First-principles data

Sn<sub>4</sub>S<sub>3</sub>Se<sub>5</sub> (space group Cm), -4.5% biaxial strain in (010), no Poisson relaxation | rev-vdW-DF2 | strain-induced change in total energy 30.92 meV per atom | mean in-plane normal stress in the tension-positive convention -4.905 GPa
strontium gallium tantalate (space group Fm-3m), +2% biaxial strain parallel to (110) | PET-OMat-S (machine-learned potential) | strain-induced change in total energy 9.377 meV per atom | mean in-plane normal stress in the tension-positive convention 5.723 GPa
MnNi (space group Amm2), uniaxial strain ∥ [010]: +3% | PET-OMat-S (machine-learned potential) | strain-induced change in total energy 3.930 meV per atom | uniaxial tensile stress (negative in compression) 3.411 GPa
GeCSi<sub>10</sub> (space group Cm), +3.38% [010]/[001] shear strain | GFN1-xTB (tight binding) | strain-induced change in total energy 2.626 meV per atom | shear stress 1.219 GPa
HfZr<sub>3</sub>O<sub>8</sub> (space group P-4m2), uniaxial strain ∥ [001]: -1% | DFT (PBE) | strain-induced change in total energy 0.999 meV per atom | uniaxial tensile stress (negative in compression) -2.616 GPa
InGaSeTe (space group R3m), -1.5% biaxial strain parallel to (0001) | PBE+D3(BJ) | strain-induced change in total energy 3.575 meV per atom | mean in-plane normal stress in the tension-positive convention -1.276 GPa
GaAl<sub>2</sub>N<sub>3</sub> (space group P3m1), +1.5% biaxial strain parallel to (10-10) | DFT (PBEsol) | strain-induced change in total energy 5.880 meV per atom | mean in-plane normal stress in the tension-positive convention 5.847 GPa
Ba<sub>2</sub>Fe<sub>4</sub>P<sub>3</sub>Br<sub>3</sub> (space group Amm2), uniaxial strain ∥ [100]: +3% | PET-OMat-S (machine-learned potential) | strain-induced change in total energy 3.057 meV per atom | uniaxial tensile stress (negative in compression) 1.319 GPa
Ga2AsSb (space group Pmm2), +1% biaxial strain in the (001) plane | CHGNet 0.3.0 (machine-learned potential) | strain-induced change in total energy 0.483 meV per atom | mean in-plane normal stress in the tension-positive convention 0.281 GPa
Zr2Se3S (space group Cm), +0.5% biaxial strain in the (100) plane | GFN1-xTB (tight binding) (remark: doubtful: it relaxed to a cell whose proportions differ from the given one's by over 8%) | strain-induced change in total energy 0.368 meV per atom | mean in-plane normal stress in the tension-positive convention 0.483 GPa
SnGe<sub>3</sub>Si<sub>8</sub> (space group P3m1), uniaxial strain ∥ [0001]: -2% | GFN1-xTB (tight binding) | strain-induced change in total energy 3.557 meV per atom | uniaxial tensile stress (negative in compression) -2.464 GPa
ThPt2Si2 (space group P4/nmm), -2% biaxial strain in the (001) plane | DFT (PBEsol) (remark: doubtful) | strain-induced change in total energy 10.52 meV per atom
MnZnSe<sub>2</sub> (space group P3m1), -1.6% biaxial strain parallel to (11-20) | MACE-MPA-0 (machine-learned potential) | strain-induced change in total energy 2.741 meV per atom | mean in-plane normal stress in the tension-positive convention -1.074 GPa
Hf<sub>3</sub>Zr<sub>2</sub>S<sub>5</sub>Te<sub>5</sub> (space group P3m1), +1% biaxial strain parallel to (0001) | PBE+D3(BJ) | strain-induced change in total energy 1.664 meV per atom | mean in-plane normal stress in the tension-positive convention 1.165 GPa
GaAl7As4Sb4 (space group Cm), +3% biaxial strain in the (100) plane | DFT (PBEsol) | strain-induced change in total energy 18.52 meV per atom | mean in-plane normal stress in the tension-positive convention 3.667 GPa
In<sub>2</sub>Ga<sub>3</sub>Al<sub>3</sub>N<sub>8</sub> (space group Pm), +3.38% [001]/[010] shear strain | DFT (PBE) | strain-induced change in total energy 3.246 meV per atom | shear stress 2.494 GPa
ZrMo<sub>3</sub>S<sub>8</sub> (space group Pmm2), +2.4% biaxial strain in (010), no Poisson relaxation | GFN1-xTB (tight binding) (remark: doubtful: it relaxed to a cell whose proportions differ from the given one's by over 8%) | strain-induced change in total energy 11.61 meV per atom | mean in-plane normal stress in the tension-positive convention 3.962 GPa
BN (space group P-6m2), -1% biaxial strain in the (0001) plane | rev-vdW-DF2 | strain-induced change in total energy 6.272 meV per atom | mean in-plane normal stress in the tension-positive convention -11.37 GPa
CsRbFe<sub>4</sub>As<sub>4</sub> (space group Cmmm), -1.2% biaxial strain parallel to (100) | PET-OMat-S (machine-learned potential) | strain-induced change in total energy 1.474 meV per atom | mean in-plane normal stress in the tension-positive convention -0.953 GPa
CrFeNi<sub>2</sub>P<sub>2</sub> (space group P-62m), -3% biaxial strain parallel to (0001) | PET-OMat-S (machine-learned potential) | strain-induced change in total energy 15.42 meV per atom | mean in-plane normal stress in the tension-positive convention -8.844 GPa
Ga2TeSe (space group P3m1), +1.6% biaxial strain in the (0001) plane | r²SCAN+D3(BJ) | strain-induced change in total energy 4.130 meV per atom | mean in-plane normal stress in the tension-positive convention 1.602 GPa
dititanium carbide (space group Fd-3m), +0.8% biaxial strain parallel to (110) | PET-MAD-S 1.6 (machine-learned potential) | strain-induced change in total energy 1.746 meV per atom | mean in-plane normal stress in the tension-positive convention 2.381 GPa
Cd6SSe2Te3 (space group Cm), -0.75% biaxial strain in the (001) plane | DFT (PBE) | strain-induced change in total energy 0.650 meV per atom | mean in-plane normal stress in the tension-positive convention -0.414 GPa
tin telluride, nanosheet, in-plane uniaxial ε = +1.5%, ⊥ shortest lattice translation, other dimensions kept constant | PET-OMat-S (machine-learned potential) | strain-induced change in total energy 1.424 meV per atom | uniaxial stress (tension positive) 0.573 N/m